Computed values

Compound & Case & Theory & Remark & Result \\
\hline
dissociation of adsorbed cyclo[CH(SiI$_{3}$)CHCHCHCH] into adsorbed Cp and SiI$_{3}$ on the Si-terminated HfSi(210) surface (lattice parameters b < c < a) & - & harmonic transition-state theory on optB88-vdW//rev-vdW-DF2 & the same calculation in rev-vdW-DF2 missed its lab check on barriers; it probably has a faster way to split; further bonds break past the saddle & log10 of the forward rate constant in s⁻¹ (200 °C) 9.0; log10 of the forward rate constant in s⁻¹ (300 °C) 9.8; log10 of the forward rate constant in s⁻¹ (400 °C) 10.4; log10 of the reaction probability per collision from the gas (300 °C) 0.0 \\
SiH$_{3}$N(CH$_{3}$)$_{2}$* → N(CH$_{3}$)$_{2}$* + SiH$_{3}$* on tetragonal MoSi$_{2}$(112) (Si-terminated) with 19.4 Mo/nm² preadsorbed & cell cross-section 1.24 nm^2 & harmonic transition-state theory on r2SCAN+rVV10//rev-vdW-DF2 & the same calculation in rev-vdW-DF2 missed its lab check on clean surfaces' barriers; the surface itself rearranges; the layer rearranges into a lower form than its reference; an adsorbed state may be short-lived; it may split as it lands; the barrier may be too high, as the path starts above the reactants' lowest state; the layer rearranges into a higher form than its reference, and a lower one may exist; may be too fast, as any rise to the separated fragments isn't counted & log10 of the forward rate constant in s⁻¹ (200 °C) -0.8; log10 of the forward rate constant in s⁻¹ (300 °C) 1.6; log10 of the forward rate constant in s⁻¹ (400 °C) 3.2 \\
reaction Ru(C6H6)(tmm)* → Ru(tmm)* + C6H6* on Ru(0001) precovered with 3.1 tmm per nm² & 1.59 nm² cell, tmm: trimethylenemethane & harmonic transition-state theory on r2SCAN+rVV10//rev-vdW-DF2 & the same calculation in rev-vdW-DF2 missed its lab check on clean surfaces' barriers; no saddle, and the path may rise further; may be too fast, as any rise to the separated fragments isn't counted & log10 of the forward rate constant in s⁻¹ (200 °C) -36.0; log10 of the forward rate constant in s⁻¹ (300 °C) -27.7; log10 of the forward rate constant in s⁻¹ (400 °C) -22.0; log10 of the reaction probability per collision from the gas (300 °C, if the layer doesn't block it) -39.5 \\
reaction Ir(cod)(Cp)* → Ir(cyclo[CCHCHCHCH])(cod)* + H* on Ir(111) precovered with 5.6 CO per nm² & 1.61 nm² cell, cod: 1,5-cyclooctadiene & harmonic transition-state theory on RPBE//rev-vdW-DF2 & the barrier may be too low, as DFT didn't follow the whole path; may be too fast, as any rise to the separated fragments isn't counted; the reactant is unbound in this method, so this means little & log10 of the forward rate constant in s⁻¹ (200 °C) 9.0; log10 of the forward rate constant in s⁻¹ (300 °C) 9.6; log10 of the forward rate constant in s⁻¹ (400 °C) 10.0 \\
the reaction AlH(CH3)2* → AlH(CH3)* + CH3* on Al/Sc-terminated Al3Sc(111) precovered with 8.6 Cl per nm² & 1.16 nm² cell & harmonic transition-state theory on r2SCAN+rVV10//rev-vdW-DF2 & the same calculation in rev-vdW-DF2 missed its lab check on clean surfaces' barriers & log10 of the forward rate constant in s⁻¹ (200 °C) -0.5; log10 of the forward rate constant in s⁻¹ (300 °C) 1.7; log10 of the forward rate constant in s⁻¹ (400 °C) 3.2 \\
reaction AlCpI* → AlI* + (Cp)* on Al-terminated D023-ZrAl3(110) & - & harmonic transition-state theory on RPBE//rev-vdW-DF2 & - & log10 of the forward rate constant in s⁻¹ (200 °C) 9.3; log10 of the forward rate constant in s⁻¹ (300 °C) 9.8; log10 of the forward rate constant in s⁻¹ (400 °C) 10.2; log10 of the backward rate constant in s⁻¹ (300 °C, per site at unit coverages) 10.4 \\
the reaction SiHCl3* → SiHCl2* + Cl* on Si-terminated Mo3Si(110) precovered with 5.9 I per nm² & 1.35 nm² cell & harmonic transition-state theory on r2SCAN+rVV10//rev-vdW-DF2 & the same calculation in rev-vdW-DF2 missed its lab check on clean surfaces' barriers; the layer rearranges into a higher form than its reference, and a lower one may exist; only an estimate, as no saddle converged & log10 of the forward rate constant in s⁻¹ (200 °C) -12.0; log10 of the forward rate constant in s⁻¹ (300 °C) -8.0; log10 of the forward rate constant in s⁻¹ (400 °C) -5.1; log10 of the reaction probability per collision from the gas (300 °C, if the layer doesn't block it) -21.4 \\
AlH(CH$_{3}$)$_{2}$(ads) → Al(CH$_{3}$)$_{2}$(ads) + H(ads) on Al$_{3}$Ti(110) (Al termination, Cl precoverage 10.0 nm⁻²) & cell cross-section 1.4 nm^2 & harmonic transition-state theory on RPBE//rev-vdW-DF2 & the surface itself rearranges; an adsorbed state may be short-lived; the layer has a lower arrangement that the search missed; the barrier may be far too high, as the path may not begin at the reactant's lowest pose; the saddle has no imaginary mode on a rigid slab; may include a further rebuilding of the surface & log10 of the forward rate constant in s⁻¹ (200 °C) 9.5; log10 of the forward rate constant in s⁻¹ (300 °C) 10.0; log10 of the forward rate constant in s⁻¹ (400 °C) 10.3 \\
elementary step SiH$_{3}$Cl* → SiH$_{2}$Cl* + H* on the F-precovered (5.1 per nm²) Si-terminated PtSi(011) surface, axes b < a < c & cell cross-section 1.58 nm^2 & harmonic transition-state theory on RPBE//rev-vdW-DF2 & the reactant is unbound in this method, so this means little & log10 of the forward rate constant in s⁻¹ (200 °C) 2.8; log10 of the forward rate constant in s⁻¹ (300 °C) 4.5; log10 of the forward rate constant in s⁻¹ (400 °C) 5.7 \\
loss of one Cl atom from adsorbed AlClF to the Al/Ru-terminated RuAl(110) surface, leaving AlF* and Cl* & - & harmonic transition-state theory on rev-vdW-DF2 & this method missed its lab check on barriers & log10 of the forward rate constant in s⁻¹ (200 °C) 10.9; log10 of the forward rate constant in s⁻¹ (300 °C) 11.2; log10 of the forward rate constant in s⁻¹ (400 °C) 11.3; log10 of the backward rate constant in s⁻¹ (300 °C, per site at unit coverages) 10.2 \\
TaCl$_{5}$(ads) → TaCl$_{4}$(ads) + Cl(ads) on TaSi$_{2}$(10$\bar{1}$2) (Si termination, H precoverage 13.8 nm⁻²) & cell cross-section 1.53 nm^2 & harmonic transition-state theory on RPBE//rev-vdW-DF2 & the surface itself rearranges; may be too fast, as any rise to the separated fragments isn't counted; the reactant is unbound in this method, so this means little & log10 of the forward rate constant in s⁻¹ (200 °C) -0.1; log10 of the forward rate constant in s⁻¹ (300 °C) 2.0; log10 of the forward rate constant in s⁻¹ (400 °C) 3.5 \\
surface decomposition of AlFI$_{2}$* to AlFI* + I* on the Al termination of NiAl(100) & - & harmonic transition-state theory on optB88-vdW//rev-vdW-DF2 & the same calculation in rev-vdW-DF2 missed its lab check on barriers; no saddle, as the path falls straight to the products & log10 of the forward rate constant in s⁻¹ (200 °C) 12.7; log10 of the forward rate constant in s⁻¹ (300 °C) 12.7; log10 of the forward rate constant in s⁻¹ (400 °C) 12.7; log10 of the backward rate constant in s⁻¹ (300 °C, per site at unit coverages) 11.2; log10 of the reaction probability per collision from the gas (300 °C) 0.0 \\